Calculated properties

Calculations on CaGeN2 in I-42d with vdW-DF-C09 yield a formation energy from the elements of -1.02 eV per atom.
Calculations on the (100) surface of HfO2 in P42/nmc (9.0 Å film) with PBE yield a surface energy per unit area of 1.44 J m⁻².
With PBEsol, we obtain for spinel zinc indate in No. 227 a calculated energy band gap of 1.24 eV.
With MACE-MPA-0 (machine-learned potential), we obtain for SnTiPbSrO₆ in No. 216 a formation energy from the elements of -2.41 eV per atom.
Calculations on beryllium telluride in No. 216 with PBE (remark: doubtful: it includes the strain energy of another functional's geometry) yield a formation energy from the elements of -0.37 eV per atom.
With WC, we obtain for a neutral P self-interstitial (Pᵢ) in InPd₅P in No. 123 (28-atom supercell, elemental reference states) (remark: doubtful: it includes the strain energy of another functional's geometry) a formation enthalpy of 1.41 eV.
Calculations on neutral Cu at an interstitial site (Cuᵢ) in ordered W₀.₂₅Mo₀.₇₅S₀.₂₅Se₁.₇₅ in No. 156 (calculated in a cell of 36 atoms) with PBE (remark: doubtful) yield a total spin magnetic moment of the cell of 0.000 μB and a maximum spin magnetic moment on a single atom of 0.000 μB.
With HSE06, we obtain for the Bi₂Mg₂Ca(112̄0) surface in No. 164 (film 7.2 angstroms in thickness) a calculated direct band gap of 0.819 eV.